We ran r2SCAN-L on Mg₂Au₃AgHg₃ (space group Cm) (remark: doubtful: it includes the strain energy of another functional's geometry) and found that its energy of mixing from Mg2Au3Ag4 and Mg2Au3Hg4 in the C2/m structure is 0.943 meV/atom.

When Mg₂Au₃Ag₃Hg (space group Cm) is calculated with r2SCAN-L (remark: doubtful: it includes the strain energy of another functional's geometry), the energy of mixing from Mg2Au3Ag4 and Mg2Au3Hg4 in the C2/m structure is 0.677 meV/atom.